Within r²SCAN+rVV10//rev-vdW-DF2, the step with initial state cyclo[CCCHCH(O)CH]* and final state CHCCCHCHO* on Ir (100) (remark: the same calculation in rev-vdW-DF2 missed its lab check) is found to have an activation energy from the adsorbed reactant of 1.13 eV.